DFT results

GGA-PBEsol run on rutile TiO2, (110) film strained 25% of the way to the lattice of RuO2, space group Cmm2, the ideal rutile cell's axes a ≤ b (remark: not checked against measurements; functionals disagree on whether it's polar; its symmetry isn't settled; undoped rutile TiO2 comes out much too soft) finished: mean polar displacement of Ti along a = 0.000 Å, mean polar displacement of Ti along b = 0.000 Å, mean polar displacement of Ti along c = 0.061 Å
r²SCAN+rVV10 run on SrTiO3 perovskite, (110) film at +0.5% biaxial strain, space group P1, pseudocubic axes a ≤ b (remark: not checked against measurements; functionals disagree on how polar it is; its symmetry isn't settled; omits the quantum motion that keeps real SrTiO3 non-polar) finished: mean polar displacement of Ti along a = 0.028 Å, mean polar displacement of Ti along b = 0.032 Å, mean polar displacement of Ti along c = 0.068 Å
LDA run on Sn-substituted perovskite BaTiO3 (5 Sn on Ti sites per 8 formula units), one quasi-random cell, stress-free, space group Amm2, pseudocubic axes a ≤ b ≤ c (remark: not checked against measurements; includes local shifts around the defects) finished: mean polar displacement of Ti along a = 0.000 Å, mean polar displacement of Ti along b = 0.083 Å, mean polar displacement of Ti along c = 0.083 Å, ionic polarization from formal charges = 7.2 μC/cm²
GGA-PBEsol run on anatase cell of 16 TiO2 units with 1 Ga and 1 P occupying Ti positions, lowest arrangement found, stress-free, space group P1, the ideal anatase cell's axes a ≤ b (remark: not checked against measurements; includes local shifts around the defects) finished: mean polar displacement of Ti along a = 0.010 Å, mean polar displacement of Ti along b = 0.006 Å, mean polar displacement of Ti along c = 0.011 Å
GGA-PBEsol run on rutile TiO2 with 2 Ti replaced by Al and 1 oxygen vacancy in a supercell of 16 formula units, lowest arrangement found, (100) film at -1% biaxial strain, space group Cm, the ideal rutile cell's axes (remark: not checked against measurements; the rutile cell can't hold a distortion that may lower it; undoped rutile TiO2 comes out much too soft; includes local shifts around the defects) finished: mean polar displacement of Ti along a = 0.036 Å, mean polar displacement of Ti along b = 0.034 Å, mean polar displacement of Ti along c = 0.000 Å
GGA-PBEsol run on rutile TiO2 with 2 Y for Ti and 1 O vacancy in 12 formula units, lowest arrangement found, stress-free, space group Pm, the ideal rutile cell's axes a ≤ b (remark: not checked against measurements; the rutile cell can't hold a distortion that may lower it; functionals disagree on whether it's polar; its symmetry isn't settled; undoped rutile TiO2 comes out much too soft; includes local shifts around the defects) finished: mean polar displacement of Ti along a = 0.046 Å, mean polar displacement of Ti along b = 0.046 Å, mean polar displacement of Ti along c = 0.025 Å
GGA-PBEsol run on rutile TiO2, (110) film at +3% biaxial strain, space group Ima2, the ideal rutile cell's axes a ≤ b (remark: not checked against measurements; undoped rutile TiO2 comes out much too soft) finished: mean polar displacement of Ti along a = 0.000 Å, mean polar displacement of Ti along b = 0.000 Å, mean polar displacement of Ti along c = 0.063 Å
LDA run on CaTiO3 perovskite, (001) film clamped to the lattice of SrMoO3, space group Pmn21, pseudocubic axes a ≤ b (remark: not checked against measurements) finished: mean polar displacement of Ti along a = 0.138 Å, mean polar displacement of Ti along b = 0.138 Å, mean polar displacement of Ti along c = 0.000 Å
LDA run on rutile-phase TiO2 doped substitutionally with 1 Al in place of Ti and interstitially with 1 H per 8 formula units, lowest arrangement found, (101) film clamped to the lattice of IrO2, space group P1, the ideal rutile cell's axes (remark: not checked against measurements; for one orientation of the dopants; undoped rutile TiO2 comes out much too soft; includes local shifts around the defects) finished: mean polar displacement of Ti along a = 0.013 Å, mean polar displacement of Ti along b = 0.020 Å, mean polar displacement of Ti along c = 0.042 Å, ionic polarization from formal charges = 7.7 μC/cm²
r²SCAN+rVV10 run on perovskite CaTiO3 with 6 Zr for Ti in 8 formula units, one quasi-random cell, stress-free, space group P21, pseudocubic axes a ≤ b ≤ c (remark: not checked against measurements; includes local shifts around the defects) finished: mean polar displacement of Ti along a = 0.000 Å, mean polar displacement of Ti along b = 0.000 Å, mean polar displacement of Ti along c = 0.124 Å
LDA run on rutile TiO2 with 2 Ti replaced by Al and 1 oxygen vacancy in a supercell of 16 formula units, lowest arrangement found, (100) film clamped to the lattice of RuO2, space group P1, the ideal rutile cell's axes (remark: not checked against measurements; the rutile cell can't hold a distortion that may lower it; undoped rutile TiO2 comes out much too soft; includes local shifts around the defects) finished: mean polar displacement of Ti along a = 0.041 Å, mean polar displacement of Ti along b = 0.040 Å, mean polar displacement of Ti along c = 0.102 Å
LDA run on rutile TiO2 with 1 Ti replaced by Mg and 1 oxygen vacancy in a supercell of 8 formula units, lowest arrangement found, (110) film clamped to the lattice of RuO2, space group P1, the ideal rutile cell's axes a ≤ b (remark: not checked against measurements; for one orientation of the dopants; undoped rutile TiO2 comes out much too soft; includes local shifts around the defects) finished: mean polar displacement of Ti along a = 0.002 Å, mean polar displacement of Ti along b = 0.008 Å, mean polar displacement of Ti along c = 0.126 Å
GGA-PBEsol run on TiO2 in the rutile structure with Ce occupying 4 of the Ti sites in 8 formula units, one quasi-random cell, stress-free, space group P1, the ideal rutile cell's axes a ≤ b (remark: not checked against measurements; the rutile cell is partly reconstructed; undoped rutile TiO2 comes out much too soft; includes local shifts around the defects) finished: mean polar displacement of Ti along a = 0.107 Å, mean polar displacement of Ti along b = 0.106 Å, mean polar displacement of Ti along c = 0.183 Å
r²SCAN+rVV10 run on Hf-substituted perovskite SrTiO3 (1 Hf on Ti sites per 4 formula units), (001) film clamped to the lattice of LaNiO3, space group P4, pseudocubic axes a ≤ b (remark: not checked against measurements; for one orientation of the dopants; omits the quantum motion that keeps real SrTiO3 non-polar; includes local shifts around the defects) finished: mean polar displacement of Ti along a = 0.000 Å, mean polar displacement of Ti along b = 0.000 Å, mean polar displacement of Ti along c = 0.125 Å
LDA run on perovskite BaTiO3 with 4 Hf for Ti in 8 formula units, one quasi-random cell, stress-free, space group Cc, pseudocubic axes a ≤ b ≤ c (remark: not checked against measurements; includes local shifts around the defects) finished: mean polar displacement of Ti along a = 0.064 Å, mean polar displacement of Ti along b = 0.078 Å, mean polar displacement of Ti along c = 0.078 Å
GGA-PBEsol run on (Ca, F) co-doped rutile TiO2 with 1 Ca replacing Ti and 2 F replacing O in 16 formula units, lowest arrangement found, stress-free, space group P1, the ideal rutile cell's axes a ≤ b (remark: not checked against measurements; the rutile cell can't hold a distortion that may lower it; undoped rutile TiO2 comes out much too soft; includes local shifts around the defects) finished: mean polar displacement of Ti along a = 0.022 Å, mean polar displacement of Ti along b = 0.014 Å, mean polar displacement of Ti along c = 0.006 Å, ionic polarization from formal charges = 4.9 μC/cm²